Simulation summary

r²SCAN gives Hf6Ni7Al16 (Fm-3m) a modulus of rigidity (G) of 106 GPa and a Young's modulus of 256 GPa. r²SCAN gives Ag2MgSiS4 (I-42m) an ion-clamped dielectric constant (r²SCAN) of 5.28. r²SCAN predicts that Zn2SnGeN4 (Pmn21) has an E_form of -0.20 eV atom⁻¹. r²SCAN gives Cs3LaF6 (P21/c) a volume per atom of 25.4 Å3/atom. r²SCAN gives K2ThO3 (C2/c) a bulk modulus of 62 GPa. HSE06 predicts that Bi8NiSi7O28 (P1) has a calculated energy band gap of 0.68 eV. r²SCAN gives Mo3NiB3(001) (Cmcm) (spin-unpolarized) a work function of 4.66 eV. r2SCANh predicts that CdAsP (Pna21) has a volume per atom of 25.1 Å3/atom. HSE06 predicts that orthorhombic lithium thioindate has a calculated energy band gap of 3.32 eV. Experiment gives LiInS2 (Pna21) a band gap of 3.56 eV (298 K). PBEsol predicts that ScCu4Sn (F-43m) has a net spin moment of 0.00 Bohr magnetons per atom. HSE06 gives Na2Cu(C3H2O3N3)4·6H2O (P-1) a calculated energy band gap of 4.53 eV. r²SCAN predicts that the (111) surface of low-temperature monoclinic BaBiO3 (P21/c) has an E_vac − E_VBM of 4.99 eV. r²SCAN predicts that V6OsSi (Pm-3) has an E_form of -0.43 eV atom⁻¹. r2SCAN+rVV10 predicts that ordered Hg0.8Zn0.2Te0.2S0.8 (I-4m2) has a net spin moment of 0.00 Bohr magnetons per atom. r2SCAN+U predicts that a neutral Ti vacancy in SrBiFeTiO6 (R3) (Ti-rich) has a defect formation enthalpy ΔHf of 12.59 eV. the RPA on formation and cohesion (on r2SCAN's orbitals) gives Zr2Al4C5 (R-3m) (remark: from hcp Zr) a RPA formation energy of -0.55 eV atom⁻¹.